| compound | space group | case | theory | result |
|---|---|---|---|---|
| Cr2Rh2C | R-3m | (0001) surface | DFT (r2SCAN) | surface energy σ 1.72 J/m^2 |
| Ca5BC4Cl3 | Cmcm | - | r2SCAN+rVV10 | volume per atom 19.0 Å3/atom |
| FeNi5Al2 | Cmmm | - | DFT (r2SCAN) | volume per atom 11.2 Å3/atom |
| In6SnBr8 | R-3 | cobalt atom occupying a tin lattice site | r2SCAN+rVV10, against HSE06's band edges | donor ionization energy ΔED from the conduction band edge 2.05 eV; defect acceptor level above the valence band edge 1.47 eV; distance of the deepest charge transition level from the closer band edge 1.32 eV |
| SrGe3 | I4/mmm | - | r2SCAN+rVV10 | G 38 GPa; elastic modulus (E) 93 GPa |
| Ba3Ti3O8 | C2/m | - | hybrid DFT (HSE06) | computed minimum direct band gap 0.93 eV; calculated density 5.78 g/cm³; formation energy with respect to competing phases 29 meV atom⁻¹ |
| defect chalcopyrite ZnIn2Te4 | - | neutral vacancy on the tellurium sublattice, Te-rich | r2SCAN+rVV10 | E_form 1.96 eV |
| Y3Fe4GaO12 | I-42d | (110) surface | r2SCAN+U | ionization energy 5.53 eV |
| Sc5SbTe4 | I4/m | - | r2SCAN+rVV10 | bulk modulus K 70 GPa |
| SrMg8Zn4 | I4/mmm | (001) surface | DFT (r2SCAN) | surface energy σ 0.81 J/m^2 |
| InAlN2 | Pna21 | - | r2SCAN+rVV10 | enthalpy of formation -0.90 eV/atom |
| HfMoSb4 | Cm | (20-1) surface | r2SCAN+rVV10 | surface energy σ 0.86 J/m^2 |
| Mn3CoSi4 | R3 | - | DFT (r2SCAN) | E_form of the lowest-energy stoichiometric antisite pair -0.20 eV |
| FeIrO4 | I4_1md | - | hybrid DFT (HSE06) | magnetic moment 0.00 μB/atom |
| orthorhombic LaInO3 | Pnma | - | DFT (PBEsol) | enthalpy of formation -2.57 eV/atom |
| Ba2O(SO4) | C2/m | - | DFT (r2SCAN) | magnetic moment 0.00 μB/atom |